DFT results

- α-cristobalite SiO2(101) with 4.9 single silanols per nm², band of the O-H stretch of weakly hydrogen-bonded OH bonded to Si (3 modes per cell) at the reacting site after the step O-SiMe3* + WF6 → O-WF5* + SiMe3F (earlier: SiMe3(NMe2) binds at O-H and loses NMe2 as HNMe2), 1.6 nm² cell: PBEsol (remark: the product may have lower forms) mean length of the stretching bonds 0.980 Å